Simulation summary

Crystal, Space group, Theory, Remark, E_f [eV atom⁻¹]
Ta2CoAl3, P63/mmc, mBEEF, -, -0.42
Co2PdSiO4, Fmm2, r2SCAN, -, -1.48
Pt2ZnGe2, P-3m1, TM, doubtful: the cell isn't fully relaxed, -0.33
Ge6Si5C3, Cm, LAK, doubtful: it includes the strain energy of another functional's geometry, 0.38
CuPt4Ag3, P3m1, PBEsol, -, 0.03
LiYbSn, P-6m2, MACE-MPA-0 (machine-learned potential), -, -0.58
CuNi3Au3In3, P3m1, r2SCAN, -, -0.09
Cr4CN, I-4m2, MACE-MPA-0 (machine-learned potential), -, -0.17
AuNdO2, R-3m, rMS-RPBEl, doubtful: it includes the strain energy of another functional's geometry, -1.50
Ni4ZnGaN2, P-6m2, r2SCAN+rVV10, -, 0.11
K2MgCl2I2, I4/mmm, LDA, -, -1.89
La3Cu2Zn4, C2/m, vdW-DF3-opt2, doubtful: it includes the strain energy of another functional's geometry, -0.32
In6PN2Sb3, Cm, HSE06, -, 0.20
ZrTiB2, P21/c, PET-OMat-S (machine-learned potential), -, -0.72
Ni2SnBi, P3m1, PBEsol, -, -0.18
Ti8CoPd3, P4/mmm, PBEsol, -, -0.42
AlBiSe, Cmc21, PET-OMat-S (machine-learned potential), -, -0.38
Ta6CP5, Amm2, optPBE-vdW, -, -0.30
Ag3NbS3Se, R3m, PET-OMat-S (machine-learned potential), -, -0.48
Ni2CuAl5, Imm2, rMS-RPBEl, doubtful: it includes the strain energy of another functional's geometry, -0.27
LaRhNiSnSb, P4/nmm, OFR2, doubtful: it includes the strain energy of another functional's geometry, -0.79
C11H24Cl6In2Te2, P-1, PET-MAD-S 1.6 (machine-learned potential), doubtful: it includes the strain energy of another functional's geometry, -0.35
Co2Ag3Cu2, C2/m, LDA, doubtful: it includes the strain energy of another functional's geometry, 0.33
LaGaPBi, C2221, PBEsol, -, -0.68